Compound, Symmetry, Theory, Formation energy [eV per atom]
C9H9NO2, P-1, r2SCAN+rVV10, -0.25
strontium thorium vanadium oxide SrThV2O8, "I-4m2, no. 119", r²SCAN, -3.23
Si3CCl8, "P-1, no. 2", r2SCAN+rVV10, -1.25
iron neptunium titanium oxide FeNpTiO6, "P4_2nm, no. 102", r2SCAN+U, -2.83
CaPdAgZn, R3m, r²SCAN, -0.42
TaV4Fe5 intermetallic, "P4/mmm, no. 123", r²SCAN, -0.04
Ir2PdZn8 intermetallic, "Immm, no. 71", r²SCAN, -0.27
V7Pd intermetallic, "I4/mmm, no. 139", r²SCAN, -0.09
MgAgAu intermetallic, "Imm2, no. 44", r²SCAN, -0.34
potassium strontium titanium bromide KSrTiBr6, "Cc, no. 9", r2SCAN+U+rVV10, -1.86
Ca5Au4Zn, P4/mmm, r²SCAN, -0.69
radium cerium uranium oxide Ra2CeUO6, "Fm-3m, no. 225", r2SCAN+U, -3.47
ScRuGa5 intermetallic, "P4/mmm, no. 123", r²SCAN, -0.48
SrAg2Al intermetallic, "R-3m, no. 166", r²SCAN, -0.26
Mn2OF3, "Cmcm, no. 63", r2SCAN+U, -2.64
Y3CoAu intermetallic, "C2/m, no. 12", r²SCAN, -0.34
calcium iron boride CaFe4B4, "P4_2/n, no. 86", r²SCAN, -0.26
C12H14N2O7S, "P-1, no. 2", r2SCAN+rVV10, -0.48
sodium lithium carbonate, "P-62m, no. 189", r²SCAN, -1.94
calcium copper vanadium oxide CaCu2V2O8, "P2_1/c, no. 14", r2SCAN+U, -2.10
ThNiIn, P-62m, r²SCAN, -0.52
La2RuCu intermetallic, "Fm-3m, no. 225", r²SCAN, -0.15
CsMg(NH)(NH2), Pnma, r²SCAN, -0.57
BaGeReO6, "P312, no. 149", r²SCAN, -2.16
La16Mg3Ni4Al intermetallic, "R3m, no. 160", r²SCAN, -0.19
CaGeF, "R-3m, no. 166", r²SCAN, -2.35
HfTiMn4 intermetallic, "R3m, no. 160", r²SCAN, -0.13
half-Heusler ZrCoSn, -, r²SCAN, -0.42
BaTeSe3, "P2_1/m, no. 11", r2SCAN+rVV10, -1.00
Na2Ce(CO3)(PO4), "P2_1/m, no. 11", r2SCAN+U, -2.61
(C6H8N2)(C6I2F4), "P-1, no. 2", r2SCAN+rVV10, -0.26
thallium lanthanum yttrium selenide Tl3La2YSe6, "C2/m, no. 12", r2SCAN+rVV10, -1.63